## one additional B atom incorporated in an amorphous Ta$_2$N matrix, averaged over structural models, excluding tunneling
RPBE + harmonic transition-state theory on rescaled r2SCAN geometries and vibrations results
remark: not checked against measurements; an unconverged hop may be higher; for H in metallic glasses such barriers are mostly above the measured ones; a learned potential made the glass; may be off by several orders of magnitude
log10 of the diffusion coefficient in m²/s at 25 °C: -56.2
log10 of the diffusion coefficient in m²/s at 100 °C: -46.3
log10 of the diffusion coefficient in m²/s at 400 °C: -28.5

## Ca$_3$Ni$_4$Ga$_4$ (space group I$\bar{4}$3m), DFT-r2SCAN optimised crystal structure
PBEsol + Boltzmann transport with a constant relaxation time results
remark: the same calculation in r2SCAN missed its lab check on Hall coefficients for a constant mean free path
ordinary low-field Hall coefficient R$_H$ at 295 K (negative for electrons): -3.22 ×10⁻¹⁰ m³/C

## GaN, complex of a Ge dopant on a Ga site and a Li dopant on a Ga site, charge -1, Cs symmetry, local vibrational mode: the 5th highest of 8, mainly a stretch of N-Li, in a phonon gap
r²SCAN results
normalized kinetic energy distribution (KED) weight in the mode for a neighboring N atom 2.08 Å away from the defect's Li: 0.49
kinetic energy distribution (KED) fraction for the Li atom in the defect: 0.35
fraction of the mode's kinetic energy on a nearby N atom: 0.03
angle between the c axis and the displacement of the defect Li atom: 74 degrees

## gaseous CH2FCl, name: chlorofluoromethane
binary-encounter-Bethe (BEB) theory on Hartree-Fock orbitals with an ωB97M-V threshold results
maximum of the total ionization cross section σ$_{ion}$(E) for electron collisions: 6.29 Å²

## Si–Si bond cleavage in Si(SiH$_3$)(SnH$_3$)(OH)-SiH$_3$ (SiGeSn cluster model) by H2O in aqueous solution, pure water, 3 explicit water molecules added, direct reaction, no adduct formed
PBE0-D3(BJ)/SMD//B3LYP-D4 results
remark: this method missed its lab check; the change with temperature is unreliable
log10 of the pseudo-first-order Eyring rate constant per bond in s⁻¹ at 80 °C in pure water: -5.7
log10 of the pseudo-first-order Eyring rate constant per bond in s⁻¹ at 160 °C in pure water: -3.9

## gaseous IrCp(C2H4)2, name: (cyclopentadienyl)bis(ethylene)iridium
ωB97M-V//ωB97X-D3(BJ) results
remark: not checked against measurements; the ion is at best metastable
adiabatic electron affinity: -0.58 eV
vertical photodetachment energy of the anion: 0.49 eV

## α-Al2O3 (space group R-3c), Se on O's site, net spin 1 μB at charge +5 and 0 μB at charge +4
DD-r2SCAN results
remark: it has rearranged away from the named sites; an unsure charge correction
E(5+/4+) - E$_{VBM}$: 2.08 eV
E$_{CBM}$ - E(5+/4+): 8.07 eV

## α-cristobalite SiO2(101) with 4.9 single silanols per nm², surface O atom (bonded to H and Si, and to Hf of the adsorbate; 0.1 Å above the adsorbate-free surface's top heavy atom) beside the adsorbed product of the step Ge-O-H* + Hf(NMe2)4 → Ge-O-Hf(NMe2)3* + HNMe2 (earlier: GeCl4 binds at O-H and loses Cl as HCl, then H2O replaces the grafted group's Cl with OH, releasing HCl (three times)), coverage 0.61 per nm²
HSE06 ΔSCF on r2SCAN+rVV10 geometries results
remark: its lab check passed, but had no case like this; the product may have lower forms
O 1s core ionization energy (relative to the vacuum level of the surface with no adsorbate, calibrated using one experimental peak): 538.93 eV
O 1s binding energy shift relative to the substrate peak: 0.98 eV

## CaPd$_5$ (space group P6/mmm), DFT-r2SCAN optimised crystal structure
r²SCAN results
a-axis ρ₀λ figure of merit in the constant-mean-free-path approximation: 12.2 ×10⁻¹⁶ Ω m²
c-axis ρ₀λ figure of merit in the constant-mean-free-path approximation: 6.70 ×10⁻¹⁶ Ω m²
ρ$_{0λ}$ from the directionally averaged conductivity in the constant-mean-free-path approximation: 9.60 ×10⁻¹⁶ Ω m²

## the reaction CH3CH(CH2)CH3* → CH3C(CH2)CH3* + H* on Al/Rh-terminated RhAl(110)
rev-vdW-DF2 results
remark: this method missed its lab check
intrinsic activation energy of the surface step, from the adsorbed reactant: 0.45 eV

## HfO2/SiO2 on Si(001) (model 2), model's only O atom bonded to three Hf and one Si in the amorphous HfO2 in a stack
PBEsol on HSE06 geometries results
remark: atoms' shifts narrowly missed their lab check; one small model of the interface; includes this model's interface dipole
initial-state O 1s binding-energy shift (relative to the mean line inside the amorphous SiO2 on the channel's upper face): 0.09 eV

## vacuum-separated HfO$_2$ (111) slab containing 5 cation planes and constructed from the non-centrosymmetric orthorhombic structure (space group Pca2_1), polarization along c, fluorine substituted for oxygen 2:1 on both surfaces, 4 O replaced per surface per 45 Å² cell
r2SCAN+rVV10 results
remark: not checked against measurements
mean bond length of F bound to 1 cation (at the polarization's positive face): 1.88 Å
mean Bader charge of F bound to 1 cation (at the polarization's positive face): -0.65 e
mean d(M–F_2c) at the P⁺ surface: 2.14 Å
average Bader charge of 2-fold coordinated F on the positive polar surface: -0.74 e
mean d(M–F_3c) at the P⁺ surface: 2.25 Å
average Bader charge of 3-fold coordinated F on the positive polar surface: -0.79 e

## reaction Mo((CH3)3CN)(N(CH3)2)2* → Mo((CH3)3CN)(N(CH3)2)* + N(CH3)2* on Mo(110)
rev-vdW-DF2 results
remark: this method missed its lab check
intrinsic activation energy of the surface step, from the adsorbed reactant: 0.58 eV

## the aqueous cleavage of the Si-O bond of SiF3-OSi(OH)3 (a cluster model of SiO2) by HO2⁻ (keeping its O-O bond), 3 further explicit waters, etchant at 1 mol/L, an alternative to the lowest path found, associative path
ωB97M-V/SMD//B3LYP-D4 results
remark: this method missed its lab check; the vibrations don't confirm a saddle
ΔG‡(25 °C, largest rise from reactants or any earlier minimum): 58.6 kJ mol⁻¹

## adsorbate-free Cu(111), surface Cu atom (bonded to 9 Cu, and to N of the adsorbate; 0.3 Å above the adsorbate-free surface's top heavy atom; one of 3 alike) beside intact adsorbed HfCp(NMe2)3, 0.67 nm⁻² coverage
r2SCAN on r2SCAN+rVV10 geometries results
atoms-in-molecules (AIM) charge on Cu in the ground state: 0.07 e
Bader atomic charge q(Cu) in the core-hole final state, hole charge counted: 0.57 e

## AlHBr$_2$* ⟶ AlHBr* + Br* at the Al-terminated (110) facet of γ-phase TiAl
harmonic transition-state theory on rev-vdW-DF2 results
remark: this method missed its lab check on barriers
log10(k$_1$/s⁻¹), forward step, T = 200 °C: 9.2
log10(k$_1$/s⁻¹), forward step, T = 300 °C: 9.8
log10(k$_1$/s⁻¹), forward step, T = 400 °C: 10.2
log10 k$_b$ (s⁻¹ per site, unit coverages) at 300 °C: 11.7
log10 of the fraction of gas-phase collisions with the surface that lead to reaction at 300 °C: 0.0

## adsorbate-free W(110), O atom (in ClMoO2; bonded to Mo, and to 2 W of the surface) of the adsorbed product of the step MoO2Cl2 → MoO2Cl* + Cl*, 0.88 nm⁻² coverage
PBEsol ΔSCF on r2SCAN+rVV10 geometries results
remark: not checked against measurements; the product may have lower forms
O 1s core-level shift (CLS) from O bound to Mo in gas-phase MoO$_2$Cl$_2$ after conversion to the vacuum scale by adding the adsorbate-free surface's work function: -2.68 eV

## polar Pca2₁ Hf$_{0.5}$Zr$_{0.5}$O$_2$ containing Mg on 9.38% of cation sites together with compensating O-site vacancies on 4.69% of O sites, zero stress, single Zr$_{15}$Hf$_{14}$Mg$_3$O$_{61}$ SQS, single domain, axis 1 ∥ long axis, axis 3 ∥ P (fluorite reference)
r²SCAN results
remark: not checked against measurements
elastic stiffness coefficient c11 (Voigt notation): 313 GPa
elastic stiffness coefficient c22 (Voigt notation): 369 GPa
elastic stiffness coefficient c33 (Voigt notation): 368 GPa
elastic stiffness coefficient c23 (Voigt notation): 120 GPa
elastic stiffness coefficient c13 (Voigt notation): 96 GPa
elastic stiffness coefficient c12 (Voigt notation): 124 GPa

## C segregated to the coincidence interface between Ru(0001) and N-terminated TaN(0001) in the WC structure, area per solute 1.01 nm², supercell with 16:13 surface cells, rotation angle 13.9°, in-plane strains in TaN of 2.2% and 2.2%
r²SCAN results
remark: this method missed its lab check; an idealized interface, with no sites tried inside the TaN; the fracture surfaces are metastable
Rice-Wang change in work of separation per solute atom, solute on the TaN fracture surface (negative if embrittling): 0.25 eV
change in ideal work of separation per unit area on solute segregation, solute remaining on the TaN surface: 0.04 J/m^2

## La-doped layered hexagonal Al$_{0.67}$Sc$_{0.33}$N (8.33% of cation sites, layers held flat), epitaxially strained to the (0001) plane of the wurtzite phase at +3% biaxial strain, single Al$_{28}$Sc$_{16}$La$_4$N$_{48}$ SQS
r2SCAN+rVV10 results
cell volume per cation: 23.11 Å^3
lattice constant ratio (c/a): 1.323
average in-plane normal stress, (σ$_1$ + σ$_2$)/2, tension positive: -8.4 GPa

## gas-phase dissociation SiHMe3 → SiHMe2 + CH3
B2GP-PLYP-D3(BJ)//ωB97X-D3(BJ) results
remark: not checked against measurements
BDE(0 K): 3.79 eV

## gas-phase SiF$_2$BrI fragmenting into SiFBrI and atomic fluorine
ωB97M-V//ωB97X-D3(BJ) results
remark: not checked against measurements
BDE(0 K): 6.55 eV

## InGaZnO$_4$ in a low-density amorphous state at 5.24 g/cm³, Zn atom (with a share of the trapped electrons; neighbours O at 1.97, 2.09 and 2.11 Å; nearest metal Ga at 2.49 Å; 1.76 Å from the defect) at an O vacancy (charge 0; the missing O was bonded to 1 In, 1 Ga and 1 Zn; nearest metals Ga at 1.4 Å, Zn at 1.8 Å, In at 2.2 Å, Zn at 3.0 Å and In at 3.5 Å)
LAK on r2SCAN geometries results
remark: such values missed their lab check; a learned potential made the glass
⁶⁷Zn C_Q: 27.3 MHz
quadrupole asymmetry parameter η: 0.72

## ZrO$_2$ with the monoclinic P21/c structure, Ga acceptors on 6.25% of the cation sublattice, O-site vacancies (1.56%) providing charge compensation, in-plane lattice fixed to the polar phase's (111) plane at +1% biaxial strain, most stable orientation of this phase, one Zr$_{30}$Ga$_2$O$_{63}$ special quasirandom structure
GGA-PBEsol results
remark: not checked against measurements
short lattice constant of the pseudocubic cell: 4.935 Å
intermediate-length cell edge in the pseudocubic setting: 5.100 Å
longest pseudocubic lattice parameter: 5.276 Å